r2SCAN run on Hf6RuPb2 (P-62m) finished: shear modulus of elasticity = 49 GPa, Young's modulus of elasticity = 129 GPa
r2SCAN run on Al1 B2 Co2 (Cmmm, No. 65) finished: shear modulus of elasticity = 118 GPa, Young's modulus of elasticity = 302 GPa
r2SCAN run on Pd2 S1 (Pnma, No. 62) finished: shear modulus of elasticity = 17 GPa, Young's modulus of elasticity = 46 GPa
r²SCAN+rVV10 run on Ga2TeS2 (Cc) finished: shear modulus of elasticity = 22 GPa, Young's modulus of elasticity = 56 GPa
r2SCAN run on Ba1 In3 Zn1 (I4mm, No. 107) finished: shear modulus of elasticity = 25 GPa, Young's modulus of elasticity = 63 GPa
r2SCAN run on Nb14 S5 (Pnma, No. 62) finished: shear modulus of elasticity = 88 GPa, Young's modulus of elasticity = 230 GPa
r²SCAN+U run on Ba8 Cr7 F40 La1 (P1, No. 1) finished: shear modulus of elasticity = 23 GPa, Young's modulus of elasticity = 59 GPa
r²SCAN+rVV10 run on Cu1 Ge2 Hf1 (P4/nmm, No. 129) finished: shear modulus of elasticity = 81 GPa, Young's modulus of elasticity = 202 GPa